DFT results

Compound	Space group	System	Theory	Remark	Result
Ge₇S₂Se₂Te₃	Cm, no. 8	-	LDA	-	calculated largest gap near EF 0.308 eV; calculated energy gap between occupied and unoccupied states 0.308 eV
As₂SSc₃	Immm, no. 71	-	HSE06	doubtful: it includes the strain energy of another functional's geometry	heat of formation -1.78 eV per atom
Co₂PdPt	P4/nmm, no. 129	-	GAM	-	average DOS within approximately ±0.2 eV of the Fermi level 0.987 states/eV per atom; spin polarization ratio near the Fermi energy -71.38 %; highest spin moment of any atom 2.096 Bohr magnetons
Ag₂Pd₅Zr	I4/mmm, no. 139	(100) slab, 4.0 Å film	PBEsol	doubtful	average DOS within approximately ±0.2 eV of the Fermi level 0.347 states/eV per atom
Nb₅Ta₂	C2/m, no. 12	neutral point defect V_Nb (next to 5 Nb and 3 Ta), 28-atom cell, Nb-rich	PBEsol	-	formation enthalpy 3.03 eV
ZrCu5	P6/mmm	-	WC	-	average DOS within approximately ±0.4 eV of the Fermi level 0.700 states/eV per atom
C₂Ge₁₆PbSi	Pm, no. 6	-	r2SCAN	doubtful: it includes the strain energy of another functional's geometry	heat of formation 0.33 eV per atom
PoI₄ (polonium tetraiodide)	P-1, no. 2	-	DD-r2SCANH	-	calculated largest gap near EF 2.511 eV; calculated energy gap between occupied and unoccupied states 2.511 eV
orthorhombic platinum silicide	-	-	LDA	-	average DOS within approximately ±0.4 eV of the Fermi level 0.244 states/eV per atom
rhombohedral perovskite potassium niobate	-	point defect Mn_Nb, 1 in 7	PBEsol	-	ΔE_sub 6.11 eV
Al2PAs	Pca21	neutral Al vacancy (next to 3 As and 1 P), 32-atom cell	r2SCAN	-	mean radial shift ⟨Δr⟩ of the defect's first neighbours (negative if inward) -0.170 Å; maximum change in position of a host atom 0.599 Å
Fe₃InIr₄O₁₄	R-3m, no. 166	-	PET-OMat-S (machine-learned potential)	not the ground state	bulk modulus 60 GPa
CoPdY₄	C2/c, no. 15	-	r2SCAN	-	shortest interatomic contact 2.693 Å
Y2Cu8Al3Ga	P-4m2	-	LDA	-	calculated E_gap 0.00 eV
AgMg₃Sr₄	P4/mmm, no. 123	-	LDA	-	average DOS within approximately ±0.2 eV of the Fermi level 0.760 states/eV per atom
AgAuNi₂Sn₄	C2/m, no. 12	neutral point defect Au_Ni, 32-atom cell	optB88-vdW	-	average DOS within approximately ±0.4 eV of the Fermi level 0.427 states/eV per atom
AsFrZn	P-6m2, no. 187	(11-20) slab, 10.6 Å film	PET-MAD-S 1.6 (machine-learned potential)	-	specific surface energy 0.31 J/m²
Sc₄Zr	C2/m, no. 12	point defect Ti_Sc, 1 in 24	r2SCAN	-	average DOS within approximately ±0.4 eV of the Fermi level 1.458 states/eV per atom
GaY₃Zn₂	C2/m, no. 12	-	r2SCAN+SOC	-	average DOS within approximately ±0.4 eV of the Fermi level 0.665 states/eV per atom
Pd₃Se₄Y	Pm-3n, no. 223	-	r2SCAN	-	a 6.992 Å
Al₂CaPt	R3m, no. 160	-	HSE06	-	average DOS within approximately ±0.2 eV of the Fermi level 0.333 states/eV per atom; Fermi velocity averaged over the Fermi surface 8.376 10⁵ m/s
AlBInP₃	Pmn2₁, no. 31	-	PBEsol	-	volume per atom 18.4 Å3/atom
AgInOS	P2/m, no. 10	-	HSE06	doubtful: the cell's symmetry or starting geometry may have kept it from a lower structure	heat of formation -0.68 eV per atom
PtTeY₂	R-3m, no. 166	(11-20) slab, 6.1 Å film	r2SCAN+D3(BJ)	-	VBM depth below vacuum 3.23 eV